Calculated properties

r2SCAN run on Y3Ag4Zn4 (Immm) finished: CIELAB lightness = 86, color coordinate a* = -4, CIELAB yellow-blue coordinate b* = 15, chroma in the CIE L*a*b* colour space = 15
r2SCAN run on Pt3CuZn (C2/c) finished: CIELAB lightness = 83, color coordinate a* = 0.00, CIELAB yellow-blue coordinate b* = 3, chroma in the CIE L*a*b* colour space = 3